{"formula": "rock-salt scandium monoselenide", "sg": "Fm-3m", "xc": "r2SCAN, with independent particles", "365 nm k value of the film": 0.47, "thin-film refractive index (n) at λ = 365 nm": 2.24}
{"formula": "La3 Rh6 Sb5", "sg": "Pmmn", "xc": "r2SCAN, with independent particles", "365 nm k value of the film": 2.02, "thin-film refractive index (n) at λ = 365 nm": 2.32}
{"formula": "FeCo4Al3", "sg": "P4/mmm", "xc": "r2SCAN, with independent particles", "365 nm k value of the film": 2.40, "thin-film refractive index (n) at λ = 365 nm": 2.09}
{"formula": "ditantalum nitride", "sg": "P42/mnm", "xc": "r2SCAN, with independent particles", "365 nm k value of the film": 2.73, "thin-film refractive index (n) at λ = 365 nm": 2.64}
{"formula": "In5 Lu5 Se2 Te8", "sg": "R-3m", "xc": "r2SCAN with the gap of HSE06, with independent particles", "365 nm k value of the film": 2.49, "thin-film refractive index (n) at λ = 365 nm": 4.06}
{"formula": "Rh4 Sb1 Sc3 Te3 Zr1", "sg": "P-42m", "xc": "r2SCAN with the gap of HSE06, with independent particles", "365 nm k value of the film": 2.37, "thin-film refractive index (n) at λ = 365 nm": 3.72}
{"formula": "S1 Sb4 Se5", "sg": "P21/m", "xc": "r2SCAN+rVV10 with the gap of HSE06, with independent particles", "365 nm k value of the film": 3.00, "thin-film refractive index (n) at λ = 365 nm": 3.89}
{"formula": "ThPdSn", "sg": "F-43m", "xc": "r2SCAN with the gap of HSE06, with independent particles", "365 nm k value of the film": 2.08, "thin-film refractive index (n) at λ = 365 nm": 3.06}